Formula	Symmetry	System	Functional	Result
RbLi2H3	P-3m1	substitutional Cd on the Li site (Cd_Li), 1 of 8 replaced	PET-OMat-S+D3(BJ) (machine-learned potential)	substitutional energy 1.89 eV
GeSi3C3Sn	P3m1	neutral Si antisite on the Sn site (Si_Sn), 32 atoms per supercell, pure elements as reference	DFT-PBEsol	formation energy -1.85 eV